We ran GGA-PBEsol on trigonal SnHgS2 (tin mercury sulfide) (P-3m1) and found that its bulk modulus B_0 is 24 GPa.
We ran r²SCAN on monoclinic Ba10SbP7 (C2) and found that its formation enthalpy is -1.26 eV atom⁻¹.
When orthorhombic Ti-Co-Ir-Al compound Ti3CoIr2Al6 (Cmmm) (10 GPa) is calculated with GGA-PBEsol, the volume per atom is 13.5 Å³/atom.
When Be4Te3Se (Amm2) (+1% biaxial strain in the (010) plane) is calculated with HSE, the theoretical band gap E_g is 2.51 eV.
When CdI2Cl (C2) is calculated with GGA-PBEsol, the formation enthalpy is -0.68 eV atom⁻¹.
When hexagonal NbW4MoC6 (niobium tungsten molybdenum carbide) (P-6m2) is calculated with GGA-PBEsol, the electron-phonon resistivity at 300 K is 18.9 μΩ-cm.
We ran rVV10 on Sc2GaN3 (P-3m1) (+1% biaxial strain in the (0001) plane) and found that its theoretical band gap E_g is 0.79 eV.
We ran GGA-PBEsol on monoclinic InGa2Al3As4BiSb (Cm) and found that its aggregate shear-wave velocity V_S is 2.447 km s⁻¹ and its Debye temperature from elastic constants is 274.0 K.